Computed values

r2SCAN gives CsCdBiBr6 in P312, trigonal (remark: doubtful) an electron effective mass of 1.07 m_0.

TASK predicts that BaZrN2 in I-42d (remark: doubtful) has an electron effective mass of 0.89 m_0.

AM05+U gives BeCd3SeTe3 in Amm2, orthorhombic an electron effective mass of 0.10 m_0.

PBEsol gives Au6As2O6SeS in R3, rhombohedral (remark: doubtful) an electron effective mass of 0.76 m_0.

PBEsol gives Al6AsN5 in P31m, trigonal an electron effective mass of 0.26 m_0.

PBEsol predicts that BaCa2PAs in P4mm, tetragonal has an electron effective mass of 0.32 m_0.

optB88-vdW predicts that Cd4SSe2Te in Cm has an electron effective mass of 0.06 m_0.

r2SCAN gives ordered Ga0.8Al0.2P0.4As0.6 in R3m, rhombohedral an electron effective mass of 0.12 m_0.

TASK predicts that RbPN2 in Fd-3m has an electron effective mass of 0.39 m_0.

PBEsol gives aluminum niobate in F-43m, cubic an electron effective mass of 2.30 m_0.

PBEsol+SOC predicts that FrCsAgInCl6 in F-43m, cubic has an electron effective mass of 0.26 m_0.

rVV10 predicts that WMoO4 in R3m has an electron effective mass of 0.67 m_0.

PBEsol predicts that ordered AlP0.25As0.5Sb0.25 in P-42m, tetragonal has an electron effective mass of 0.18 m_0.

WC predicts that half-Heusler ZrRuTe has an electron effective mass of 0.37 m_0.

BEEF-vdW gives Cu4HfTe4 in I-42m, tetragonal an electron effective mass of 0.53 m_0.

PBEsol gives KSbSe2 in R-3m, rhombohedral an electron effective mass of 0.17 m_0.

LDA predicts that PbB2ZrO6 in R-3, rhombohedral (remark: doubtful) has an electron effective mass of 0.79 m_0.

r2SCAN gives Ag3NbSeTe3 in R3m an electron effective mass of 0.34 m_0.

PBEsol predicts that YScGa2N4 in P4mm, tetragonal (remark: doubtful) has an electron effective mass of 0.26 m_0.

LDA predicts that Al2S2Se in I41md, tetragonal has an electron effective mass of 0.36 m_0.

PBEsol predicts that K4Na2AsSb in P-6m2 (remark: doubtful: the gap is so narrow that the bands may be inverted) has an electron effective mass of 0.10 m_0.

LDA gives MgZnSb2O7 in C2 an electron effective mass of 0.28 m_0.

LDA predicts that InCdGaF6 in P312 has an electron effective mass of 0.50 m_0.

LDA gives KHBrI in Pm an electron effective mass of 0.33 m_0.